Calculated properties

Q: What does r²SCAN+U shifted to the HSE06 gap give for SrVO3 (P21/m)?
A: The static refractive index n(0) is 1.91, the clamped-ion dielectric permittivity ε(∞) is 3.65, the refractive index at 589 nm is 1.97, the Δn(λ → ∞) is 0.200, the birefringence at a wavelength of 589 nm is 0.237 and the direct absorption onset at α = 1 μm⁻¹ is 2.66 eV.

Q: What does r²SCAN+rVV10 shifted to the HSE06 gap give for RaCa$_4$Te$_5$ (C2/m)?
A: The static refractive index n(0) is 2.41, the clamped-ion dielectric permittivity ε(∞) is 5.82, the refractive index at 589 nm is 2.60, the Δn(λ → ∞) is 0.010, the birefringence at a wavelength of 589 nm is 0.018 and the direct absorption onset at α = 1 μm⁻¹ is 3.01 eV.